Calculated properties

Q: What does r2SCAN ΔSCF give for Si on Hf's site next to Ti on Hf's site in monoclinic HfO2 (P21/c) (charge 0, atom: Ti with 6 O at 1.83 to 2.28 Å, part of the defect) (remark: such values missed their lab check, which had only other elements)?
A: The Ti 2p core-level shift with respect to Ti_Hf in the 0 charge state is -0.15 eV, the initial-state contribution to the Ti 2p core-level shift relative to substitutional Ti on the Hf site in charge state 0 is -0.23 eV and the final-state contribution to the Ti 2p core-level shift relative to Ti on the Hf site in charge state 0 is 0.08 eV.

Task: estimate the LAK ΔSCF on r2SCAN geometries result for a Ti atom (bonded to 5 N at 2.04 to 2.14 Å; 2.2 Å from the defect's centre; 2.3 Å into the electrode from the electrode's outer plane that the polarization points towards) at an N vacancy (3.5 Å into the electrode from the electrode's outer plane that the polarization points towards) in a stack of TiN(111)/orthorhombic Hf0.5Zr0.5O2/TiN(111) stack with 5.6 additional O atoms per nm² (remark: atoms' shifts narrowly missed their lab check; one small model of the interface; the oxide has a head-to-head domain wall).
Answer: E_B(Ti 2p, with defect) − E_B(Ti 2p, same atom without defect) -0.25 eV